Calculations on BiRuO3 in R3c with SevenNet-l3i5 (machine-learned potential) yield a lowest optical phonon at the zone centre (negative if imaginary) of 80.04 cm⁻¹.